Simulation summary

Experiment gives Fe2O3 (R-3c) a mean surface energy of 1.357 J/m². With DFT (r2SCAN), we obtain for the monoclinic iron sesquioxide (10-1) surface [C2/m] a surface energy of 1.09 J/m2.
Calculations on the orthorhombic RbSiF5 (010) surface [P212121] with r2SCAN+rVV10 (remark: perhaps lowered by a distortion) yield a surface energy of 0.26 J/m2.
With DFT (r2SCAN), we obtain for the MgCu4Sn-type NdMgNi4 (331) surface a surface energy of 1.68 J/m2.
Calculations on the hexagonal MnCr2N3 (11-20) surface [P6322] with DFT (r2SCAN) yield a surface energy of 2.04 J/m2.
With r2SCAN+D4, we obtain for the trigonal Ra2N (0001) surface [P-3m1] a surface energy of 0.30 J/m2.
With DFT (r2SCAN), we obtain for the (10-12) surface of Y5Si3C [P63/mcm] a surface energy of 1.08 J/m2.
With DFT (r2SCAN), we obtain for the (11-20) surface of CaS [P63/mmc] a surface energy of 1.00 J/m2.
With r2SCAN+rVV10, we obtain for the monoclinic In2WO4 (11-1) surface [C2] a surface energy of 0.26 J/m2.
With DFT (r2SCAN), we obtain for the orthorhombic ordered ZrFeGe0.5Si0.5 (010) surface [Pmn21] a surface energy of 2.39 J/m2.
With DFT (r2SCAN), we obtain for the (11-1) surface of Na3BN2 [P21/c] a surface energy of 0.57 J/m2.
With DFT (r2SCAN), we obtain for the (210) surface of ZrCuGe [Pnma] a surface energy of 1.59 J/m2.
Calculations on the (103) surface of Na2Ir2O7 [I41md] with DFT (r2SCAN) yield a surface energy of 0.99 J/m2.
Calculations on the orthorhombic HgBe2Te3 (132) surface [Pmn21] with r2SCAN+rVV10 yield a surface energy of 0.39 J/m2.
Calculations on the tetragonal VMo9As8 (210) surface [P4/m] with DFT (PBEsol) yield a surface energy of 1.59 J/m2.
Calculations on the rhombohedral Zr2WOs3 (0001) surface [R-3m] with DFT (r2SCAN) yield a surface energy of 2.92 J/m2.
Calculations on the O-form phosphorus(V) oxide (111) surface with DFT (r2SCAN) (remark: may be polar) yield a surface energy of 0.96 J/m2.